Simulation summary

Within r2SCAN-L, Ga3Al2PSb4 (R3m) (-3.6% uniaxial strain along [11-20]) is found to have a computed band gap of 0.00 eV. Within r2SCAN+rVV10, MoVPt2Se8 (P2) (remark: doubtful) is found to have a total magnetic moment per atom of 0.08 μB per atom. ZrPt5Co2 (I4/mmm) (spins alternating (001) planes) was studied in HSE06, where its total magnetic moment per atom equals 0.00 μB per atom. Within HSE06, LiRhSbSc (#216) is found to have a computed band gap of 1.18 eV. Within SevenNet-0 (machine-learned potential), Cu₂HgS₂Se₂Sn (#42) is found to have an atomic volume of 23.7 Å^3/atom. Co₄CuSe₈ (#216) was studied in PET-OMat-S (machine-learned potential), where its minimum optical phonon frequency ω_min at the Γ point (imaginary modes negative) equals 81.17 1/cm. Within r²SCAN, AgCa₂GaS₄ (#31) is found to have a conduction-band effective mass of 0.29 m₀. Within r2SCAN+rVV10, Pb₃S₅Zn₂ (#160) is found to have a length of lattice vector a of 3.974 Å, a lattice constant c of 53.01 Å, a calculated density of 6.272 g/cm^3 and a mean NN distance of 2.513 Å. Within r²SCAN, Cr₄P₇Sb (#1) is found to have a length of lattice vector a of 4.465 Å, a lattice constant b of 6.195 Å, a lattice constant c of 6.477 Å, a calculated density of 5.587 g/cm^3, a mean NN distance of 2.335 Å and a shortest Sb nearest-neighbour distance of 2.376 Å. Within r2SCAN+rVV10, S₂SeTeZr₂ (#6) (remark: doubtful) is found to have a conduction-band effective mass of 2.12 m₀. V3AlN (Cmcm) was studied in LDA, where its mean density of states in a window of roughly ±0.2 eV centred on EF equals 0.872 states/eV per atom. GeTaY (#139) was studied in PET-MAD-S 1.6 (machine-learned potential), where its ΔEf equals -0.68 eV/atom.